DFT results

| Crystal | Case | Theory | Remark | Optical relative permittivity parallel to a | Relative permittivity at optical frequencies for E ∥ b | c-axis electronic dielectric constant |
|---|---|---|---|---|---|---|
| TiO2:B,H (rutile, 1 B_Ti + 1 H_i in 8 f.u.) | most stable ordering identified (P1), optimized at zero stress, undistorted rutile axes labeled so that a ≤ b | PBEsol on r2SCAN+rVV10 geometries | this method missed its lab check | 6.30 | 6.23 | 7.41 |
| perovskite cell of 4 SrTiO3 units with co-substitution of 1 Sr by La and 1 Ti by Al | lowest arrangement found, (110) film at -2% biaxial strain, space group Pm, pseudocubic axes a ≤ b | DFT (LDA) | the same calculation in PBEsol on the r2SCAN+rVV10 structure missed its lab check; for one orientation of the dopants | 5.73 | 5.73 | 5.67 |
| rutile TiO2 with 2 Al for Ti and 1 O vacancy in 8 formula units | lowest arrangement found, (100) film at +2% biaxial strain, space group P1, the ideal rutile cell's axes | DFT (LDA) | the same calculation in PBEsol on the r2SCAN+rVV10 structure missed its lab check | 5.51 | 5.75 | 6.55 |
| anatase TiO2 with 1 Hf for Ti in 16 formula units | stress-free, space group P-4m2, the ideal anatase cell's axes a ≤ b | DFT-PBEsol | the same calculation in PBEsol on the r2SCAN+rVV10 structure missed its lab check | 6.66 | 6.66 | 6.10 |